Computed values

## m-HfO2, Zr incorporated on the Hf sublattice next to S incorporated on the O sublattice (ZrHf–SO), lowest formation energy configuration for each q
r²SCAN results
remark: its two charges lie on unlike sites or axes; not checked against measurements
transition level above valence band (0/-1): 4.49 eV
pressure coefficient of the transition level's height above the valence band (0/-1): 21 meV/GPa
pressure coefficient of the transition level's depth below the conduction band (0/-1): -16 meV/GPa

## 4H-CSi, native C interstitial next to Mg incorporated on the Si sublattice (C_i–Mg_Si), lowest formation energy configuration for each q
r²SCAN results
remark: not checked against measurements
transition level above valence band (-1/-2): 2.08 eV
pressure coefficient of the transition level's height above the valence band (-1/-2): 4 meV/GPa
pressure coefficient of the transition level's depth below the conduction band (-1/-2): -1 meV/GPa